DFT results

According to DFT (r2SCAN), an In atom (bonded to 5 O; 2.99 Å from the defect) at an O vacancy with one H 3.4 Å away (charge -1; as H on metal; the missing O was bonded to 3 In and 1 Zn; the metals nearest to the vacant site are In at 1.7 Å, Zn at 2.0 Å, Zn at 2.2 Å, Zn at 2.7 Å and Zn at 3.0 Å) in a-InZnO (In:Zn = 1:3) (remark: not checked against measurements; a learned potential made the glass; it may ionize in a larger cell; metals trap two of the electrons, and in HSE06 such forms are almost never as stable as charge +1; without the cell's charged background, about 0.2 eV higher per unit of positive charge; with the core hole its sign may differ) has an initial-state In 1s binding-energy shift (relative to its element's mean in the defect-free film) of 0.28 eV and an initial-state In 1s binding-energy shift (relative to the same atom without the defect) of 0.10 eV.
According to PBEsol ΔSCF on r2SCAN geometries, Si on Y's site next to Si on Y's site in cubic Y2O3 (space group Ia-3) (charge +2, on the Y site with 6 O at 2.25 to 2.33 Å, atom: O with 1 Si at 1.69 Å and 3 Y at 2.43 to 2.54 Å, 1.7 Å from the defect) (remark: such values missed their lab check) has a core-level O 1s binding-energy shift (relative to the perfect crystal) of 1.53 eV.
At the PBE0-D3(BJ)/SMD//B3LYP-D4 level, the reaction SiF₃-OAl(OH)₂(H₂O) + HF (aqueous Si–O cleavage, Al silicate cluster model) (plus 3 explicit H2O, etchant conc. 1 M, proceeding associatively) (remark: this method missed its lab check; the metal has fewer neighbors than in many solids, so may react far more easily than its film; the metal may hold too few waters; forms with a further bridge, which can be much lower, were left out) shows a Gibbs energy barrier at 25 °C (largest rise from the reactants or any minimum reached first) of 50.2 kJ/mol and a log10 of the Eyring rate per bond in s⁻¹ (25 °C, 1 mol/L of etchant) of 4.0.
At the PBE0-D3(BJ)//ωB97X-D3(BJ) level, the reactant complex of the gas-phase protolysis AlH(CH3)2 + (CH3)3CNH2 → AlH((CH3)3CNH)(CH3) + CH4 (singlet) (remark: not checked against measurements) shows an enthalpy at 298 K relative to the separated reactants of -119.0 kJ/mol.
At the DFT (r2SCAN) level, a Ga atom (bonded to 4 O; 3.73 Å from the defect) at an O vacancy with one H 3.7 Å away (charge -1; as H on metal; the missing O was bonded to 2 Ga and 1 Zn; the metals nearest to the vacant site are Zn at 1.4 Å, In at 1.9 Å, Zn at 2.3 Å, Ga at 3.0 Å and Zn at 3.3 Å) in amorphous In-Ga-Zn oxide (In:Ga:Zn = 1:1:2) (remark: such values missed their lab check; a learned potential made the glass; metals trap two of the electrons, and in HSE06 such forms are almost never as stable as charge +1) shows a quadrupole coupling C_Q of ⁷¹Ga of -10.9 MHz and a field-gradient asymmetry η of 0.52.
According to rev-vdW-DF2//r2SCAN+rVV10, the reaction Sn* + CH3CN(g) → Sn(CH3CN)* at a top Sn atom (originally bonded to 6 F) on SnF₄(001) slab (1.65 nm² surface cell) (remark: not checked against measurements) has a reaction energy of the ligand's uptake of -1.14 eV.
According to RPBE//r2SCAN+rVV10, the etch step (*Ge)(*GeF)GeF2 + H2O(g) → (*Ge)GeF2(OH) + *GeHF (H2O breaking the Ge-Ge chain bond; once the site has reacted with 1 F2) on Ge(110), with one F on each top Ge atom (1.36 nm² cell) (remark: r2SCAN+rVV10 missed its lab check on barriers) has an activation barrier (from the adsorbed state) of 1.39 eV, a transition-state energy (relative to the separated reactants) of 1.17 eV and a reverse barrier of 0.63 eV.
At the DFT (r2SCAN) level, a Ga atom (neighbours O at 1.84, 1.85, 1.89 and 1.94 Å; nearest metal Zn at 3.00 Å; 4.5 Å from the defect) at an O vacancy holding one H (charge 0; as H on metal; the missing O was bonded to 1 Ga and 3 Zn; nearest metals Zn at 1.9 Å, Zn at 2.1 Å, Ga at 2.1 Å, Zn at 3.0 Å and Ga at 3.3 Å) in a-GaZnO (Ga:Zn = 1:1) (remark: a learned potential made the glass; the structure isn't a minimum in HSE06; it may ionize in a larger cell; this form is never the stable one in HSE06) shows a net s spin on the atom (in its PAW sphere) of 0.008 electrons, a net p spin on the atom (in its PAW sphere) of 0.001 electrons and a net d spin on the atom (in its PAW sphere) of 0.000 electrons.
At the PBEsol on HSE06 geometries level, a carbon–beryllium defect pair (C_N–Be_B) in h-boron nitride (at the measured lattice, charge +1, spin 1/2, about Cs symmetry, nucleus: N with 2 B at 1.46 Å and 1 Be at 1.67 Å, with the most spin, mean of 2 alike) shows an isotropic ¹⁴N hyperfine coupling a of 14.3 MHz, an axial ¹⁴N hyperfine coupling b (A∥ = a + 2b) of 16.1 MHz, a quadrupole coupling eQVzz/h of ¹⁴N of 2.24 MHz and a net spin on the atom (in its Voronoi cell) of 0.317 electrons.
According to HSE06 on r2SCAN+rVV10 geometries, a CuInP2S6-type monolayer of AgScP2Se6 (relaxed from a polar start, dipole pointing up) (remark: not checked against measurements; it has no polar well) has an electrostatic potential step (vacuum above minus below) of 0.002 V.
At the PBEsol on HSE06 geometries level, nickel replacing zirconium (Ni_Zr) in m-zirconium oxide (charge +1, spin 1/2, about C1 symmetry, nucleus: O with 1 Ni at 1.93 Å and 2 Zr at 2.42 to 2.47 Å, with the most spin) (remark: a lower, rearranged state exists) shows an isotropic ¹⁷O hyperfine coupling a of -26.8 MHz, an axial ¹⁷O hyperfine coupling b (A∥ = a + 2b) of -92.8 MHz, a quadrupole coupling eQVzz/h of ¹⁷O of -7.06 MHz and a net spin on the atom (in its Voronoi cell) of 0.662 electrons.
According to RPBE + harmonic transition-state theory on rescaled rev-vdW-DF2 geometries and vibrations, inward diffusion of O at the Si-terminated NbSi2(10-12) surface (1.0 O atoms/nm², from its most stable site on the surface to that up to 2.15 Å deep) (remark: not checked against measurements; the saddle leads to a state with a displaced host atom) has a log10 of the rate constant in s⁻¹ (200 °C) of -10.7, a log10 of the rate constant in s⁻¹ (300 °C) of -6.6 and a log10 of the rate constant in s⁻¹ (400 °C) of -3.7.
According to ωB97M(2) with measured sublimation enthalpies and rev-vdW-DF2's formation energy of the solid, the reaction ScI₃(g) + 5/2 SiH₃Cl(g) → ScSi(s) + 3/2 SiI₂(g) + 5/2 H₂(g) + 5/2 HCl(g), per ScI₃ consumed (remark: the same calculation in ωB97M-V missed its lab check) has a reaction enthalpy at 298 K of 4.09 eV.
At the DD-PBE0 on HSE06 geometries level, Y on Hf's site next to Y on Zr's site in HfZrO4 (space group Pc) (polar orthorhombic phase, Hf and Zr in alternate (001) planes, charge -1, spin 1/2, about C1 symmetry, nucleus: Hf with 7 O at 2.06 to 2.22 Å, 2.12 Å from the atom with the most spin) (remark: this charge is never the stable one) shows a net spin on the atom (in its Voronoi cell) of -0.011 electrons.
At the rev-vdW-DF2 with HSE06 band edges level, zinc replacing tungsten (Zn_W) in WO₃ (tungstic oxide) (space group P2₁/c) (each chemical potential set to the energy per atom of the pure element) (remark: not checked against measurements) shows a formation energy with Fermi level in mid gap of 8.41 eV and a most stable charge with Fermi level in mid gap of 0.00 e.
At the rev-vdW-DF2 level, the band of the umbrella of CH3 bonded to Al (one mode per cell) at the reacting site after the step AlMe3 → AlMe2* + Me* on Ru(0001) covered by a quarter monolayer of hcp-hollow O in a (2×2) structure (cell area 1.0 nm²) (remark: not checked against measurements; the product may have lower forms) shows an infrared intensity (per cell, field normal to the surface) of 2.4 km/mol.
At the r2SCAN+rVV10 level, Ca- and Ta-codoped o-Hf₀.₅Zr₀.₅O₂ (Pca2₁), Ca at 6.25% and Ta at 12.5% of the cation sublattice (fully relaxed, single Hf₁₃Zr₁₃Ta₄Ca₂O₆₄ SQS) shows a volume per cation site of 33.51 Å³ and a mean polar displacement of the anions from their fluorite sites of 0.283 Å.
According to DFT (r2SCAN), ZnSe (zinc(II) selenide) (space group F4̄3m) (under uniaxial tension along [110], all other stress components relaxed) has a transverse strain (perpendicular to the load and to [001], at 15% tensile strain) of 0.8 %, a transverse strain (perpendicular to the load and to [001], at 17.5% tensile strain) of 0.9 %, a transverse strain (perpendicular to the load and to [001], at 20% tensile strain) of 1.1 %, a transverse strain (perpendicular to the load and to [001], at 22.5% tensile strain) of 1.2 %, a transverse strain (perpendicular to the load and to [001], at 25% tensile strain) of 1.2 % and a transverse strain (perpendicular to the load and to [001], at 27.5% tensile strain) of 1.2 %.
At the optB88-vdW//rev-vdW-DF2 level, the reaction MoOCl4* → MoOCl3* + Cl* on Si-terminated tetragonal MoSi2(112) precovered with 6.5 Cl per nm² (1.24 nm² cell) (remark: the same calculation in rev-vdW-DF2 missed its lab check on clean surfaces' barriers; the surface itself rearranges; the layer rearranges into a higher form than its reference, and a lower one may exist; an adsorbed state may be short-lived; the saddle has no imaginary mode on a rigid slab; may include a further rebuilding of the surface) shows an activation barrier from the adsorbed reactant of 0.83 eV.
According to r2SCAN+rVV10//rev-vdW-DF2, the conversion of adsorbed CH₃C(O)O and adsorbed oxygen into adsorbed CH₂C(O)O and adsorbed OH on Pt(111) (remark: the same calculation in rev-vdW-DF2 missed its lab check) has an activation barrier from the separately adsorbed reactants of 1.92 eV.
At the DFT (r2SCAN) level, Se-substituted polar orthorhombic ZrO₂ (Pca2_1) with Se on 6.25% of the anion sites (shift-across path via Pbcm (O crosses the cation planes), homogeneous reversal, Zr₃₂O₆₀Se₄ cell, zero stress) (remark: the same calculation in r2SCAN+rVV10 missed its lab check; real films switch at far lower fields) shows an intrinsic coercive field from the path's steepest slope (forward) of 11.7 MV/cm and an intrinsic coercive field from the path's steepest slope (backward) of 11.8 MV/cm.
At the DFT (r2SCAN) level, a sheet of NbOI₂-type NbOFCl, F side up and Cl side down (with the ferroelectric distortion removed, ferroelectric-phase lattice kept) (remark: not checked against measurements) shows an energy relative to the polar form of 21.98 meV per 8-atom cell.
At the PBEsol ΔSCF on HSE06 geometries level, a Si atom (bonded to 3 Si at 2.35 to 2.41 Å; 2.1 Å from the defect's centre; 8.7 Å into the Si from the interface) at a Si vacancy (charge -1; spin moment 1 μB; 8.6 Å into the Si from the interface) in a stack of SiO₂/Si(110) interface (remark: atoms' shifts narrowly missed their lab check; one small model of the interface; the frozen core made Si's shifts 12% too large in test molecules) shows an initial-state part of the Si 2p shift (relative to the same atom without the defect) of -0.42 eV and a final-state (screening) part of the Si 2p shift (relative to the same atom without the defect) of -0.41 eV.
At the PBE0-D3(BJ)/SMD//B3LYP-D4 level, the aqueous cleavage of the Ge-O bond of Ge(OGeH3)2(OH)-OGeH3 (a cluster model of GeO2) by HF with H3O⁺ (3 further explicit waters, etchant at 1 mol/L, its parts already together, associative path) (remark: this method missed its lab check) shows a Gibbs energy barrier at 25 °C (largest rise from the reactants or any minimum reached first) of 35.8 kJ/mol and a log10 of the Eyring rate per bond in s⁻¹ (25 °C, 1 mol/L of preassociated etchant) of 6.5.
At the LAK on r2SCAN geometries level, cubic SrTiO3 (Pm-3m) with Ce on 12.5% of the Ti sites (2.1×10²¹ cm⁻³) (periodic array of neutral dopants, at the undoped r2SCAN lattice, no spin-orbit coupling) (remark: not checked against measurements; forms that distort the whole host were lower) shows a number of free carriers per dopant in the host's bands of 0.00.
At the HSE06-D3(BJ)//r2SCAN+rVV10 level, the etch step (*N)2Si(OH)2 + H2O(g) + H2O(g) → (*N)Si(OH)3 + *NH + H2O(g) (H2O breaking the Si-N back bond, with a second H2O as the proton's relay; once the site has reacted with 1 H2O) on Si₃N₄ (amorphous, surface NH₂: 4.3 nm⁻², surface NH: 4.3 nm⁻²) (cleavage of the 1.74 Å bond of the Si initially coordinated by O at 1.65 and 1.66 Å and N at 1.74 and 1.74 Å, cell area 1.16 nm²) (remark: not checked against measurements; its edge-sharing tetrahedra may be unusually reactive; one patch of a glass that a learned potential made; one site of one small amorphous model; the surface is metastable, as it has a lower form) shows a reaction energy (from the separated reactants to the separated products) of -0.23 eV and a reaction energy (from the separated reactants to the adsorbed products, before desorption) of -0.56 eV.
According to r2SCAN ΔSCF on HSE06 geometries, an Al atom (bonded to 3 O at 1.81 to 1.84 Å and 1 Al at 2.77 Å; 1.5 Å from the defect's centre; 2.0 Å into the amorphous Al2O3 from the interface) at an O vacancy (charge 0; 2.1 Å into the amorphous Al2O3 from the interface) in a stack of amorphous Al₂O₃ film on amorphous In₃GaZn₂O₈ (remark: atoms' shifts narrowly missed their lab check; one small model of the interface; the frozen core made Al's shifts 12% off in test molecules) has a core-level Al 2p binding-energy shift (relative to the mean line inside the amorphous Al2O3 without the defect) of -0.83 eV.
According to PBEsol on HSE06 geometries, a nitrogen–silicon defect pair (Nᵢ–Si_Al) in wurtzite aluminum nitride (space group P6₃mc) (charge -1, spin 1/2, about C1 symmetry, nucleus: Si with 4 N at 1.71 to 1.85 Å, part of the defect and with the most spin) (remark: this charge is never the stable one) has a net spin on the atom (in its Voronoi cell) of 0.277 electrons.
At the transition-state theory on r2SCAN+rVV10 level, the reaction S-H* + ZnEt2 → S-ZnEt* + C2H6 (first ligand exchange) on zinc-blende ZnS(110), with one H2S for each top Zn, a third of them split into SH and H (1.22 nm² cell) (remark: this method missed its lab check on barriers; the reference surface relaxed to a lower form) shows a log10 of the rate constant of crossing the barrier in s⁻¹ (from the adsorbed state, 100 °C) of 9.5, a log10 of the rate constant of crossing the barrier in s⁻¹ (from the adsorbed state, 200 °C) of 10.1, a log10 of the rate constant of crossing the barrier in s⁻¹ (from the adsorbed state, 300 °C) of 10.5 and a log10 of the rate constant of crossing the barrier in s⁻¹ (from the adsorbed state, 400 °C) of 10.7.
At the PBEsol ΔSCF on r2SCAN+rVV10 geometries level, a surface Si atom (bonded to 3 Co and Si, and to Br and Ti of the adsorbate; level with the adsorbate-free surface's top heavy atom) beside reacted TiBr4 (split into Br3Ti (on Co and Si) and Br (on Co and Si)) on bare CoSi2(111), ending in a Si-Co-Si trilayer (coverage 0.91 per nm²) (remark: its lab check passed, but had no case like this; other products may be lower) shows a core-level Si 2p3/2 binding energy (from the Fermi level, calibrated to one measured line) of 99.67 eV and a core-level Si 2p3/2 binding-energy shift (relative to the substrate's own line) of 0.10 eV.
At the HSE06 ΔSCF on r2SCAN+rVV10 geometries level, a surface O atom (bonded to Zn, and to Si of the adsorbate; 0.1 Å above the adsorbate-free surface's top heavy atom) beside the adsorbed product of the step O-H* + SiH3(NiPr2) → O-SiH3* + HNiPr2 on (0001)-oriented wurtzite-phase ZnO, surface-hydroxylated to 5.6 bridging OH groups/nm² (surface coverage 0.92 nm⁻²) (remark: its lab check passed, but had no case like this; the slab has an unscreened polarization field; the slab's own field lowers the top's lines by roughly 0.2 eV against the substrate's; the product may have lower forms) shows a core-level O 1s binding energy (from the vacuum level of the adsorbate-free surface, calibrated to one measured line) of 533.93 eV and a core-level O 1s binding-energy shift (relative to the substrate's own line) of 0.82 eV.
At the HISS level, an oxygen–hydrogen defect pair (Oᵢ–Hᵢ) in baddeleyite-type hafnium dioxide (total spin moment of 1 μB in the -2 charge state and 0 μB in the -3 charge state, with a metastable structure in the -2 charge state) (remark: one charge is never the lowest (negative U); the pair isn't bound at some charges) shows a mass-weighted displacement ΔQ between the charge states (-2/-3) of 3.04 amu^½ Å and a largest displacement of an atom between the charge states (-2/-3) of 0.39 Å.